{"compound": "tetragonal Al1 Ca2 Ga4 Zn3", "space_group": "P-4m2, no. 115", "system": "neutral zinc vacancy (5-fold site), supercell size: 40 atoms, reference: pure elements", "method": "DFT-r2SCAN", "remark": "doubtful", "E_form [eV]": 1.06}